Compound & Symmetry & System & Functional & Remark & Result \\
\hline
SnCa$_3$F$_2$ & Cmcm, #63 & (001)-plane biaxial strain: +0.8% & PET-MAD-S 1.6 (machine-learned potential) & - & E$_{strained}$ − E$_{unstrained}$ 0.792 meV atom⁻¹; mean in-plane stress σ$_∥$ (positive = tensile) 0.649 GPa \\
SrMoO4 & R-3m & on the lattice of SrUO4 & DFT-r2SCAN & - & lowest optical-branch frequency at the BZ center (negative for an imaginary mode) -402.2 1/cm \\
K2HSBr & P21/m & - & PET-MAD-S 1.6 (machine-learned potential) & - & K$_0$ 16 GPa \\
Al$_2$CrMn$_3$B$_4$ & Cm, #8 & - & DFT-PBEsol & - & mean atomic volume 8.9 Å³/atom \\
SnGeO$_4$ & P$\bar{4}$2$_1$m, #113 & - & r2SCAN+rVV10 & - & mean atomic volume 10.6 Å³/atom \\
Sn$_2$InPdBa & I4mm, #107 & - & r2SCAN+SOC & - & DOS within ~0.2 eV of E$_F$ 0.357 states/eV per atom \\
B11 CuTi & - & (100)-plane biaxial strain: -2.4% & DFT-PBEsol & - & DOS within ~0.2 eV of E$_F$ 0.602 states/eV per atom; average v$_F$ 3.869 10⁵ m/s; E$_{strained}$ − E$_{unstrained}$ 9.639 meV atom⁻¹; mean in-plane stress σ$_∥$ (positive = tensile) -4.664 GPa \\
WVN & P3m1 & - & DFT-HSE06 & - & mean atomic volume 11.2 Å³/atom \\
WNbS2Se2 & P-6m2 & - & SCAN & doubtful: it includes the strain energy of another functional's geometry & E$_f$ -0.81 eV per atom \\
SnGe & P-6m2 & +1.5% uniaxial strain along [0001], other dimensions held & HISS & - & DOS within ~0.2 eV of E$_F$ 0.009 states/eV per atom \\
Fr$_5$HF$_4$ & I4/m, #87 & - & mBEEF & - & calculated E$_g$^dir 4.039 eV \\
CoSnGe & F$\bar{4}$3m, #216 & - & PET-OMat-S (machine-learned potential) & - & E$_f$ -0.05 eV per atom \\
Bi2OS2 & Ibam & +4.5% shear strain between [100] and [001] & DFT-PBEsol & - & lowest optical-branch frequency at the BZ center (negative for an imaginary mode) 46.25 1/cm; mean high-frequency relative permittivity 14.91; direction-averaged n(0) 3.861 \\
PtY & Cmcm, #63 & - & DFT-PBEsol & without LO-TO splitting & maximum zone-center phonon frequency (no LO-TO splitting) 174 1/cm \\
NaKS & Pnma, #62 & - & DFT-PBEsol & - & calculated E$_g$^dir 1.591 eV \\
InBiSe2 & R3m & - & RPA@r2SCAN & - & E$_f$ -0.39 eV per atom \\